Calculations on the (100) face of Ba₃Pt₂Bi₇ (space group P2/m, No. 10) with r2SCAN+rVV10 yield a work function of 3.74 eV.
Calculations on the (11-22) face of Sc₂Re₃Os (space group P6₃/mmc, No. 194) with DFT-r2SCAN yield a work function of 4.08 eV.
With DFT-r2SCAN, we obtain for the (111) face of NbMo₇ (space group P4/mmm, No. 123) a work function of 4.11 eV.
Calculations on the (0001) surface of CoRh3 (space group P63/mmc) with DFT-r2SCAN yield a work function of 4.93 eV.
With r2SCAN+rVV10, we obtain for the (105) surface of MnTh2N3 (space group Immm) a work function of 2.77 eV.
With DFT-r2SCAN, we obtain for the (131) surface of WMo (space group Cmmm) a work function of 4.21 eV.
With optB86b-vdW, we obtain for the (110) face of PbBi (space group Cmcm, No. 63) a work function of 3.97 eV.
With DFT-r2SCAN, we obtain for the (010) surface of W2AlGeSi2 (space group Aem2) a work function of 4.23 eV.
Calculations on the (31-1) face of Co₅Ni₂ (space group C2/m, No. 12) with DFT-r2SCAN yield a work function of 5.00 eV.
With r2SCAN+rVV10, we obtain for the (001) face of Sr₅Ir₄As₄Br₂F₄ (space group I4/mmm, No. 139) a work function of 4.13 eV.
With r2SCAN+rVV10, we obtain for the (001) surface of Y4C4Te (space group P-1) a work function of 4.05 eV.
Calculations on the (10-10) face of Ti₂Mo₂ZnC₃ (space group P6₃/mmc, No. 194) with DFT-r2SCAN yield a work function of 4.18 eV.
With DFT-r2SCAN, we obtain for the (112) face of La₂Pt (space group Pnma, No. 62) a work function of 2.98 eV.
Calculations on the (001) face of Cs₄Zr₉N₁₂ (space group P-1, No. 2) with r2SCAN+rVV10 yield a work function of 1.93 eV.
With DFT-r2SCAN, we obtain for the (001) face of Mo₂N (space group Cmcm, No. 63) a work function of 5.53 eV. In the lab, Mo2N (phase not stated) shows a work function of 5.33 eV.
Calculations on the (120) face of Ac₂Pd₆Si (space group Pmmn, No. 59) with DFT (LDA) yield a work function of 3.99 eV.
With DFT-r2SCAN, we obtain for the (110) face of Sc₃ZrAs₄ (space group P4/mmm, No. 123) a work function of 3.89 eV.
With DFT-r2SCAN, we obtain for the (001) face of SmRu₂Si₂ (space group Pnma, No. 62) a work function of 3.46 eV.
Calculations on the (111) face of Co₅Ir₂ (space group C2/m, No. 12) with DFT-r2SCAN yield a work function of 4.75 eV.
With DFT-r2SCAN, we obtain for the (101) surface of Pd5Pb3 (space group Pmmn) a work function of 4.25 eV.
With DFT-r2SCAN, we obtain for the (331) surface of C15 HfCo2 (space group Fd-3m) a work function of 3.88 eV.
Calculations on the (0001) surface of Zn8Hf12N9 (space group P-3) with DFT-r2SCAN yield a work function of 4.09 eV.
With DFT-r2SCAN, we obtain for the (210) face of MnP-type RhSb a work function of 4.83 eV.
Calculations on the (112) face of ZrGaAl₂ (space group P4/mmm, No. 123) with DFT-r2SCAN yield a work function of 4.13 eV.